Computed values

compound  symmetry  system  method  remark  result
In₃AlO₆  R3, no. 146  [112̄0]–[0001] shear strain: +4.5%  SevenNet-0 (machine-learned potential)  -  strain-induced change in total energy 4.548 meV/atom; τ 2.681 GPa
Ga8P7Sb  Cm  +3% uniaxial strain along [010]  PET-OMat-S (machine-learned potential)  -  strain-induced change in total energy 6.442 meV/atom; uniaxial stress (tension positive) 3.073 GPa
Mn3FeSi4  R3  +3% shear strain between [1-100] and [0001]  MACE-MPA-0 (machine-learned potential)  -  strain-induced change in total energy 3.997 meV/atom; τ 3.692 GPa
SnSi3Ge4  Cm  +0.75% biaxial strain in the (100) plane  PET-OMat-S (machine-learned potential)  -  strain-induced change in total energy 1.194 meV/atom; mean in-plane stress (negative in compression) 1.081 GPa
TaNbC₂  P6̄, no. 174  (0001) plane strained biaxially by -2.4%, remaining dimensions unchanged  PET-MAD-S 1.6 (machine-learned potential)  -  strain-induced change in total energy 28.69 meV/atom; mean in-plane stress (negative in compression) -16.40 GPa
bcc Nb  -  (001) plane strained biaxially by +2%, remaining dimensions unchanged  PBEsol  doubtful  strain-induced change in total energy 15.31 meV/atom
Sb₂Se₂Te  -  sheet, in-plane strain: +1.5%, biaxial  LAK  -  strain-induced change in total energy 3.585 meV/atom; avg. in-plane σ_2D (tension > 0) 1.234 N/m
Si₃Ge₂Sn  P3m1, no. 156  uniaxial strain ε = +2.25% along [11̄00]  GFN1-xTB (tight binding)  -  strain-induced change in total energy 2.951 meV/atom; uniaxial stress (tension positive) 1.832 GPa
SnGe5Se2Te4  Cm  -2% uniaxial strain along [001]  LDA  -  strain-induced change in total energy 4.349 meV/atom; uniaxial stress (tension positive) -2.914 GPa
ScInN₂  P4/mmm, no. 123  under uniaxial strain of +1% in the [001] direction, other dimensions fixed  LDA  -  strain-induced change in total energy 0.991 meV/atom; uniaxial stress (tension positive) 3.147 GPa
antimonselite (Sb₂Se₃)  -  (100) plane strained biaxially by -2.25%, remaining dimensions unchanged  MACE-MPA-0+D3(BJ) (machine-learned potential)  -  strain-induced change in total energy 6.715 meV/atom; mean in-plane stress (negative in compression) -1.848 GPa
Sn₂Ge₅Si₅  P3m1, no. 156  under uniaxial strain of +3% in the [112̄0] direction, other dimensions fixed  GFN1-xTB (tight binding)  -  strain-induced change in total energy 7.193 meV/atom; uniaxial stress (tension positive) 3.026 GPa
CoPd  R3̄m, no. 166  ε_biax = +1.5% in the (101̄0) plane  EAM (force field)  -  strain-induced change in total energy 4.914 meV/atom; mean in-plane stress (negative in compression) 3.926 GPa
Ga₂AlInAs₃Sb  Pmm2, no. 25  ε_biax = -4.5% in the (010) plane  PBEsol  doubtful  strain-induced change in total energy 39.29 meV/atom
WMoIrPt  Pmm2  -2% uniaxial strain along [001]  MACE-MPA-0 (machine-learned potential)  -  strain-induced change in total energy 9.486 meV/atom; uniaxial stress (tension positive) -10.22 GPa
HgZnS₂  R3m, no. 160  ε_biax = -1.6% in the (112̄0) plane  Stillinger-Weber (force field)  -  strain-induced change in total energy 4.947 meV/atom; mean in-plane stress (negative in compression) -2.255 GPa